First-principles data

[r2SCAN+rVV10//rev-vdW-DF2] reaction H2* → 2 H* on Al-terminated Al3Ti(110) precovered with 21.4 H per nm², 1.4 nm² cell (remark: not checked against measurements; the surface itself rearranges): ΔE_r (each adsorbed species calculated separately) = 0.26 eV
[r2SCAN+rVV10//rev-vdW-DF2] surface reaction CH₃C(C)C(C)CH₂_ads → CH₂C(C)C(C)CH₂_ads + H_ads on RuAl(110), Al/Ru termination (remark: not checked against measurements; the slab's lower magnetic state isn't used): ΔE_r (each adsorbed species calculated separately) = -0.29 eV
[r2SCAN+rVV10//rev-vdW-DF2] reaction Al(acac)I* → AlI* + acac* on Al-terminated Ni2Al3(10-11), acac: acetylacetonate (remark: this method puts whole depositions too far uphill): ΔE_r (each adsorbed species calculated separately) = 0.23 eV
[RPBE//rev-vdW-DF2] H₂O₂* → OOH* + H* on Rh(111) already carrying 11.9 × 10¹⁴ O adatoms/cm², 1.01 nm² cell (remark: not checked against measurements; the layer rearranges into a higher form than its reference, and a lower one may exist; an adsorbed state may be short-lived): ΔE_r (each adsorbed species calculated separately) = 1.11 eV